First-principles data

* monoclinic (P21/c) ZrO2 with Al on 6.25% and Ge on 3.12% of cation sites and compensating vacancies on 1.56% of O sites, fully relaxed, single Zr29Al2GeO63 SQS: HSE06 (remark: not checked against measurements) pseudocubic short-axis length 5.112 angstrom, intermediate pseudocubic lattice constant 5.143 angstrom, longest edge of the pseudocubic cell 5.329 angstrom
* Ca-doped m-HfO2 (space group P21/c), 3.12 cat.% Ca, with 1.56% compensating and 1.56% uncompensated vacancies on the O sites, fully relaxed, single Hf31CaO62 SQS: r²SCAN (remark: not checked against measurements) pseudocubic short-axis length 5.122 angstrom, intermediate pseudocubic lattice constant 5.183 angstrom, longest edge of the pseudocubic cell 5.300 angstrom
* monoclinic P21/c ZrO2 with 6.25% cation-site Y doping and 1.56% of O sites vacant for charge compensation, +1% biaxial strain relative to the polar phase's (001) plane, lowest-energy orientation for this phase, one Zr30Y2O63 SQS cell: r²SCAN (remark: not checked against measurements) pseudocubic short-axis length 5.138 angstrom, intermediate pseudocubic lattice constant 5.302 angstrom, longest edge of the pseudocubic cell 5.349 angstrom
* P42/nmc-phase ZrO2 whose cation sites are 3.12% Sr and whose O sites are 1.56% vacant, the vacancies compensating the dopant, 0% biaxial strain relative to the polar phase's (001) plane, lowest-energy orientation for this phase, one Zr31SrO63 SQS cell: LDA (remark: not checked against measurements) pseudocubic short-axis length 5.021 angstrom, intermediate pseudocubic lattice constant 5.039 angstrom, longest edge of the pseudocubic cell 5.222 angstrom
* Ce-substituted Pbca HfO2 (antipolar orthorhombic), Ce/(all cations) = 6.25%, -3% biaxial strain relative to the polar phase's (111) plane, lowest-energy orientation for this phase, one Hf30Ce2O64 SQS cell: r2SCAN+rVV10 (remark: not checked against measurements) pseudocubic short-axis length 4.976 angstrom, intermediate pseudocubic lattice constant 5.020 angstrom, longest edge of the pseudocubic cell 5.179 angstrom
* monoclinic P21/c ZrO2 with 12.5% cation-site Ga doping and 3.12% of O sites vacant for charge compensation, -2% biaxial strain relative to the polar phase's (001) plane, lowest-energy orientation for this phase, one Zr28Ga4O62 SQS cell: LDA (remark: not checked against measurements) pseudocubic short-axis length 4.902 angstrom, intermediate pseudocubic lattice constant 5.087 angstrom, longest edge of the pseudocubic cell 5.270 angstrom
* monoclinic P21/c HfO2 with 6.25% cation-site Nd doping and 1.56% of O sites vacant for charge compensation, -2% biaxial strain relative to the polar phase's (001) plane, lowest-energy orientation for this phase, one Hf30Nd2O63 SQS cell: LDA (remark: not checked against measurements) pseudocubic short-axis length 4.900 angstrom, intermediate pseudocubic lattice constant 5.102 angstrom, longest edge of the pseudocubic cell 5.303 angstrom
* monoclinic P21/c Hf0.5Zr0.5O2 with 12.5% cation-site Ga doping and 3.12% of O sites vacant for charge compensation, -2% biaxial strain relative to the polar phase's (111) plane, lowest-energy orientation for this phase, one Hf14Zr14Ga4O62 SQS cell: GGA-PBEsol (remark: not checked against measurements) pseudocubic short-axis length 5.039 angstrom, intermediate pseudocubic lattice constant 5.118 angstrom, longest edge of the pseudocubic cell 5.322 angstrom
* monoclinic P21/c Hf0.5Zr0.5O2 with 9.38% cation-site Ca doping and 4.69% of O sites vacant for charge compensation, fully relaxed, single Zr15Hf14Ca3O61 SQS: GGA-PBEsol (remark: not checked against measurements) pseudocubic short-axis length 5.155 angstrom, intermediate pseudocubic lattice constant 5.182 angstrom, longest edge of the pseudocubic cell 5.307 angstrom
* antipolar Pbca phase of Hf0.5Zr0.5O2 with Gd substituted on 6.25% of the cation sites and 1.56% of the O sites vacant for charge compensation, 0% biaxial strain relative to the polar phase's (111) plane, lowest-energy orientation for this phase, one Hf15Zr15Gd2O63 SQS cell: r²SCAN (remark: not checked against measurements) pseudocubic short-axis length 5.051 angstrom, intermediate pseudocubic lattice constant 5.112 angstrom, longest edge of the pseudocubic cell 5.269 angstrom
* antipolar orthorhombic (Pbca) HfO2, clamped to the polar phase's (011) plane at +1% biaxial strain, in its own lowest orientation: GGA-PBEsol (remark: not checked against measurements) pseudocubic short-axis length 4.992 angstrom, intermediate pseudocubic lattice constant 5.055 angstrom, longest edge of the pseudocubic cell 5.281 angstrom
* P42/nmc-phase ZrO2 whose cation sites are 6.25% Mg and whose O sites are 3.12% vacant, the vacancies compensating the dopant, 0% biaxial strain relative to the polar phase's (001) plane, lowest-energy orientation for this phase, one Zr30Mg2O62 SQS cell: r2SCAN+rVV10 (remark: not checked against measurements; the tetragonal cell is distorted, and is tetragonal only on average) pseudocubic short-axis length 5.067 angstrom, intermediate pseudocubic lattice constant 5.073 angstrom, longest edge of the pseudocubic cell 5.239 angstrom
* P21/c monoclinic phase of ZrO2 with Si dopants occupying 6.25% of cation sites, +3% biaxial strain relative to the polar phase's (001) plane, lowest-energy orientation for this phase, one Zr30Si2O64 SQS cell: LDA (remark: not checked against measurements) pseudocubic short-axis length 5.069 angstrom, intermediate pseudocubic lattice constant 5.154 angstrom, longest edge of the pseudocubic cell 5.394 angstrom
* tetragonal (P42/nmc) HfO2 with uncompensated vacancies on 3.12% of the O sites, stress-free, Hf32O62 cell: r²SCAN (remark: not checked against measurements) pseudocubic short-axis length 5.051 angstrom, intermediate pseudocubic lattice constant 5.051 angstrom, longest edge of the pseudocubic cell 5.195 angstrom
* Hf0.5Zr0.5O2 (polar orthorhombic Pca2₁) doped with Y on 6.25% of the cation sublattice and charge-balanced by vacancies on 1.56% of O sites, 0% biaxial strain relative to the polar phase's (001) plane, lowest-energy orientation for this phase, one Hf15Zr15Y2O63 SQS cell: r²SCAN (remark: not checked against measurements) pseudocubic short-axis length 5.067 angstrom, intermediate pseudocubic lattice constant 5.106 angstrom, longest edge of the pseudocubic cell 5.278 angstrom
* monoclinic (P21/c) Hf0.5Zr0.5O2 with Er on 6.25% of the cation sites and compensating vacancies on 1.56% of the O sites, clamped to the polar phase's (001) plane at -2% biaxial strain, in its own lowest orientation, one quasi-random Hf15Zr15Er2O63 cell: LDA (remark: not checked against measurements) pseudocubic short-axis length 4.911 angstrom, intermediate pseudocubic lattice constant 5.102 angstrom, longest edge of the pseudocubic cell 5.336 angstrom